| Formula | System | Theory | Remark | Result |
|---|---|---|---|---|
| bare TiN(100) | RuO4 adsorbed on a full inhibitor layer of butanoic acid (bound by nPrCOOH → C4H7O2* + ½ H2; 5.6 per nm²), less one molecule per cell,, 1.78 nm² cell, gas at 10 Pa | transition-state theory on rev-vdW-DF2//r2SCAN+rVV10 | not checked against measurements; with estimated vibrations | log10 of the equilibrium fractional coverage by the intact molecule, ignoring reactions (250 °C) 0.0 |
| disordered RuO2 layer on Ru(0001), with 3.8 OH per nm² (a model of ruthenium's native oxide) | MoCl5 adsorbed on a full inhibitor layer of butanethiol (bound by BuSH + OH* → C4H9S* + H2O; 3.8 per nm²), less one molecule per cell,, 1.57 nm² cell, gas at 10 Pa | transition-state theory on r2SCAN+rVV10 | not checked against measurements; it binds more strongly between the inhibitors; its electronic state is in doubt; one patch of a glass that a learned potential made; rates may be too high at low temperature; the adsorbed precursor is ionized, so this holds only at about one per cell; the reference layer relaxed to a lower form; with estimated vibrations | log10 of the equilibrium fractional coverage by the intact molecule, ignoring reactions (400 °C) -5.5 |
| OH-terminated amorphous SiO2 (4.1 OH nm⁻²) | bis(hexafluoroacetylacetonato)copper adsorbed on a full inhibitor layer of (dimethylamino)trimethylsilane (bound by SiMe3(NMe2) + H* → SiC3H9* + C2H7N; 2.8 per nm²), less one molecule per cell,, 1.45 nm² cell, gas at 10 Pa | transition-state theory on r2SCAN+rVV10 | not checked against measurements; one patch of a glass that a learned potential made; the slab has a lower form; with estimated vibrations | log10 of the equilibrium fractional coverage by the intact molecule, ignoring reactions (250 °C) -5.9 |
| bare W(110) surface | tricarbonyl(trimethylenemethane)ruthenium adsorbed on a full inhibitor layer of butanethiol (bound by BuSH → C4H9S* + ½ H2; 6.1 per nm²), 1.48 nm² cell, gas at 10 Pa | transition-state theory on r2SCAN+rVV10 | not checked against measurements; with estimated vibrations | log10 of the equilibrium fractional coverage by the intact molecule, ignoring reactions (250 °C) -11.3 |
| OH-terminated wurtzite ZnO(0001) with a bridging hydroxyl density of 5.6 nm⁻² | bis(cyclopentadienyl)ruthenium adsorbed, 1.08 nm² cell, gas at 10 Pa | transition-state theory on HSE06-D3(BJ)//r2SCAN+rVV10 | not checked against measurements; the polar slab has an unscreened field | log10 of the equilibrium fractional coverage by the intact molecule, ignoring reactions (250 °C) -4.9 |
| OH-terminated amorphous HfO2 (6.7 OH nm⁻²) | ZrCl4 adsorbed on a full inhibitor layer of (dimethylamino)trimethylsilane (bound by SiMe3(NMe2) + H* → SiC3H9* + C2H7N; 2.5 per nm²), less one molecule per cell,, 1.19 nm² cell, gas at 10 Pa | transition-state theory on r2SCAN+rVV10 | not checked against measurements; one patch of a glass that a learned potential made; with estimated vibrations | log10 of the equilibrium fractional coverage by the intact molecule, ignoring reactions (250 °C) 0.0 |
| bare Cu(111) surface | bis(cyclopentadienyl)dimethylhafnium adsorbed on a full inhibitor layer of 3-hexyne (bound by hexyne → C6H9* + ½ H2; 2.7 per nm²), 1.48 nm² cell, gas at 10 Pa | transition-state theory on rev-vdW-DF2//r2SCAN+rVV10 | not checked against measurements; with estimated vibrations | log10 of the equilibrium fractional coverage by the intact molecule, ignoring reactions (250 °C) -9.9 |
| OH-terminated hexagonal La2O3(0001) at a coverage of 10.0 OH nm⁻² | bis(ethylcyclopentadienyl)ruthenium adsorbed, 1.20 nm² cell, gas at 10 Pa | transition-state theory on ωB97M-V//r2SCAN+rVV10 | not checked against measurements; the slab has a lower form; the surface has many forms, and lower ones may exist | log10 of the equilibrium fractional coverage by the intact molecule, ignoring reactions (250 °C) -4.7 |
| amorphous MoO3 with an OH density of 4.1 nm⁻², as a model of native Mo oxide | tricarbonyl(trimethylenemethane)ruthenium adsorbed on a full inhibitor layer of aniline (bound by aniline + OH* → C6H6N* + H2O; 2.7 per nm²), less one molecule per cell,, 1.46 nm² cell, gas at 10 Pa | transition-state theory on r2SCAN+rVV10 | not checked against measurements; one patch of a glass that a learned potential made; with estimated vibrations | log10 of the equilibrium fractional coverage by the intact molecule, ignoring reactions (250 °C) -4.9 |
| bare Ru(0001) surface | Si(NCO)4 adsorbed, 1.01 nm² cell, gas at 10 Pa | transition-state theory on r2SCAN+rVV10 | - | log10 of the equilibrium fractional coverage by the intact molecule, ignoring reactions (250 °C) 0.0 |
| amorphous WO3 with 4.1 OH per nm² (a model of tungsten's native oxide), carrying the product of Mo(PhEt)2 → Mo(PhEt)* + PhEt | H2 adsorbed, 1.46 nm² cell, gas at 10 Pa | transition-state theory on optB88-vdW//r2SCAN+rVV10 | not checked against measurements; one patch of a glass that a learned potential made; the precursor's own reaction is doubtful | log10 of the equilibrium fractional coverage by the intact molecule, ignoring reactions (250 °C) -7.4 |
| bare Co(0001) surface | MoO2Cl2 adsorbed on a full inhibitor layer of butylphosphonic acid (bound by BuPO3H2 → PC4H10O3* + ½ H2; 5.4 per nm²), 1.47 nm² cell, gas at 10 Pa | transition-state theory on rev-vdW-DF2//r2SCAN+rVV10 | not checked against measurements; with estimated vibrations | log10 of the equilibrium fractional coverage by the intact molecule, ignoring reactions (400 °C) -10.6 |
| Si(100)-(2×1), with one OH and one H on each dimer, and every OH on the same side of the row | tricarbonyl(trimethylenemethane)ruthenium adsorbed on a full inhibitor layer of (dimethylamino)trimethylsilane (bound by SiMe3(NMe2) + H* → SiC3H9* + C2H7N; 3.4 per nm²), less one molecule per cell,, 1.18 nm² cell, gas at 10 Pa | transition-state theory on r2SCAN+rVV10 | not checked against measurements; with estimated vibrations | log10 of the equilibrium fractional coverage by the intact molecule, ignoring reactions (250 °C) -7.2 |
| bare Mo(110) | MoO2Cl2 adsorbed on a full inhibitor layer of phenylphosphonic acid (bound by PhPO3H2 → PC6H6O3* + ½ H2; 2.0 per nm²), 1.54 nm² cell, gas at 10 Pa | transition-state theory on optB88-vdW//r2SCAN+rVV10 | not checked against measurements; with estimated vibrations | log10 of the equilibrium fractional coverage by the intact molecule, ignoring reactions (400 °C) 0.0 |
| OH-terminated amorphous Al2O3 (7.2 OH nm⁻²) | MoCl5 adsorbed on a full inhibitor layer of octylphosphonic acid (bound by OctPO3H2 → OctPO3H2*; 4.5 per nm²), less one molecule per cell,, 1.11 nm² cell, gas at 10 Pa | transition-state theory on optB88-vdW//r2SCAN+rVV10 | not checked against measurements; one patch of a glass that a learned potential made; the reference layer relaxed to a lower form; the slab has a lower form; with estimated vibrations | log10 of the equilibrium fractional coverage by the intact molecule, ignoring reactions (400 °C) -4.0 |
| OH-covered wurtzite CoO(0001) (5.7 bridging OH/nm²) as a model for the native oxide on Co | MoCl5 adsorbed on a full inhibitor layer of 3-hexyne (bound by hexyne + H* → C6H11*; 2.8 per nm²), 1.40 nm² cell, gas at 10 Pa | transition-state theory on optB88-vdW//r2SCAN+rVV10 | not checked against measurements; the adsorbed precursor is ionized, so this holds only at about one per cell; this method nearly closes the oxide's gap; with estimated vibrations | log10 of the equilibrium fractional coverage by the intact molecule, ignoring reactions (400 °C) -4.2 |
| hydroxylated monoclinic ZrO2(-111), with 4.5 bridging OH per nm², carrying the product of O-H* + Mo(NtBu)2(NMe2)2 → O-Mo(NtBu)2(NMe2)* + HNMe2 | H2 adsorbed, 1.33 nm² cell, gas at 10 Pa | transition-state theory on optB88-vdW//r2SCAN+rVV10 | not checked against measurements | log10 of the equilibrium fractional coverage by the intact molecule, ignoring reactions (250 °C) -7.5 |
| (0001) face of beta-Si3N4 with a mixed termination of 6.0 Cl and 6.0 NH per square nanometre | RuO4 adsorbed, 1.50 nm² cell, gas at 10 Pa | transition-state theory on r2SCAN+rVV10 | not checked against measurements | log10 of the equilibrium fractional coverage by the intact molecule, ignoring reactions (250 °C) -9.0 |